Simulation summary

[r2SCAN] Mg3Sn (space group P63/mmc): density of states N(E) averaged over approximately E_F ± 0.4 eV = 0.373 states/eV per atom
[PBE] LuTiN2 (space group P4/mmm), (110) surface plane, 6.7 Å slab (remark: doubtful): density of states N(E) averaged over approximately E_F ± 0.2 eV = 0.210 states/eV per atom
[rev-vdW-DF2] AlB2 (space group P6/mmm), (11-20) surface, 7.5 Å film: electron work function = 5.03 eV
[r2SCAN+rVV10] ZrTiS3Se (space group P3m1), antimony-for-zirconium substitution (Sb_Zr), 1-in-4 replacement (remark: doubtful: it includes the strain energy of another functional's geometry): substitution energy E_sub = 5.17 eV
[PBE] Ti2VCN2 (space group P3m1): density of states N(E) averaged over approximately E_F ± 0.4 eV = 0.442 states/eV per atom
[PBE] titanium dioxide (TiO2) (space group P6_222): ⟨ε_∞⟩ = 3.657 [experimental value: TiO2 (rutile, P42/mnm): electronic permittivity 7.33 (low temperature)]
[r2SCAN] Ni2InSb (space group Pmn2_1): density of states N(E) averaged over approximately E_F ± 0.2 eV = 0.347 states/eV per atom
[LDA] WMoSTe3 (space group Pmc2_1), isolated sheet, 1-layer (remark: doubtful): EA = 3.84 eV
[PBE] BaSrSbVO6 (space group Pm): ΔH_f = -2.28 eV atom⁻¹
[PBEsol] InGaO3 (space group R-3), (0001) surface plane, 4.7 Å slab: ionization energy = 5.34 eV
[LDA] TiNiSi2, (100) film, about 8 Å thick (on the ordered crystal's own axes), with Ta for the outermost Ti: electron work function = 4.55 eV
[HSE06@PBE] AgTlTe (space group Pnma), (010) surface plane, 9.9 Å slab (remark: doubtful: the cells may differ in a second way, such as a distortion that only some of them made, so their differences needn't come from the stated change): calculated lowest direct bandgap = 1.807 eV
[PBE] HfZr (space group R-3m), (10-10) surface, 5.4 Å film: density of states N(E) averaged over approximately E_F ± 0.2 eV = 1.386 states/eV per atom
[r2SCAN] InFe3O6 (space group R3), mercury-for-indium substitution (Hg_In), 1-in-4 replacement: total spin moment per cell = 19 Bohr magnetons, max. atomic spin moment m_s = 4.033 Bohr magnetons
[optB86b-vdW] SnSiO4 (space group P321) (remark: doubtful: it includes the strain energy of another functional's geometry): ΔH_f = -2.10 eV atom⁻¹
[PBEsol] Cd3F2Br4 (space group I4/mmm), (100) surface plane, 11.9 Å slab: calculated lowest direct bandgap = 1.778 eV
[r2SCAN] Ge3Si11 (space group Cm), gallium-for-germanium substitution (Ga_Ge) (site 2 of 3), 1-in-6 replacement: calculated energy gap between occupied and unoccupied states = 0.000 eV
[LDA] PtAu (space group P-6m2): V/N = 15.8 Å3/atom
[PBE] CuRh2Se4 (space group I4_1/amd) (remark: doubtful): density of states N(E) averaged over approximately E_F ± 0.4 eV = 0.437 states/eV per atom
[PBE] LuScSi2O7 (space group C2), neutral missing oxygen atom (v_O) (site 1 of 4), 33-atom simulation cell, with respect to the elemental phases (remark: doubtful: it includes the strain energy of another functional's geometry): formation energy = 5.87 eV
[HSE06@PBE] CuAu-ordered InGaP2 (space group P-4m2): calculated band gap E_g = 1.79 eV [experimental value: Ga0.5In0.5P (alloy, F-43m): band gap 1.9 eV (298 K, direct, random alloy (disordered Ga/In))]
[PBEsol] pyrite-type copper disulfide, chlorine-for-sulfur substitution (Cl_S), 1-in-16 replacement: substitution energy E_sub = 0.53 eV
[MACE-MPA-0 (machine-learned potential)] ScAl3C3 (space group P6_3/mmc), neutral missing carbon atom (v_C) (3-fold site), 56-atom simulation cell, with respect to the elemental phases: formation energy = 0.95 eV
[PBE] TaNbO5 (space group P1), molybdenum-for-niobium substitution (Mo_Nb), 1-in-4 replacement: calculated maximum gap around the Fermi energy = 1.454 eV, calculated energy gap between occupied and unoccupied states = 0.448 eV
[rev-vdW-DF2] Sc2Ge2Se5 (space group P-3m1): calculated lowest direct bandgap = 0.809 eV
[r2SCAN] NbTiN2 (space group P-3m1), (10-10) surface plane, 7.6 Å slab (remark: doubtful: it includes the strain energy of another functional's geometry): surface energy σ = 1.99 J m⁻²
[PBEsol] Co3NiSi4 (space group R3): V/N = 10.7 Å3/atom
[PBE] CdZnSSe (space group P3m1), neutral cadmium self-interstitial (Cd_i), biaxially strained by +1% in the (0001) plane (ordered-cell indices), supercell of 36 atoms: largest displacement of a host atom = 0.156 angstrom
[mBJ] Sn2SiGe7C10 (space group C2): calculated band gap E_g = 2.17 eV
[PBEsol] Mo3WSe8, isolated sheet (remark: doubtful: the cell and its end members may not have kept one structure): enthalpy of mixing from the two-dimensional end members MoSe2 and WSe2 of the same structure type = -1.253 meV per atom
[PBEsol] Ge3Si3N8 (space group R3): unit-cell parameter a = 9.377 angstrom, unit-cell parameter c = 5.758 angstrom
[r2SCAN] CaHgGeSe3 (space group P-6): unit-cell parameter a = 7.088 angstrom, unit-cell parameter c = 4.345 angstrom